(0001)-oriented Ba2Pt surface in P6_3/mmc by GGA-PBE → surface energy σ 0.10 J/m^2
(211)-oriented vacancy-ordered double perovskite Cs2SnCl6 surface in Fm-3m by r2SCAN+rVV10 → surface energy σ 0.26 J/m^2
(001)-oriented HfAs2 surface in Pnma by r²SCAN → surface energy σ 1.11 J/m^2
(401)-oriented Ca3La8N9H2 surface in C2/m by r2SCAN+rVV10 → surface energy σ 0.88 J/m^2
(0001)-oriented Cs2Ba5Au10Sn2 surface in R-3m by GGA-PBE → surface energy σ 0.04 J/m^2
(10-13)-oriented BaPtZn surface in P6_3/mmc by r2SCAN+rVV10 → surface energy σ 0.87 J/m^2
BaSrAgSi in Pmmn, (001) surface by GGA-PBE → surface energy σ 0.21 J/m^2
(10-11)-oriented hcp Rh surface in P6_3/mmc by GGA-PBE → surface energy σ 2.14 J/m^2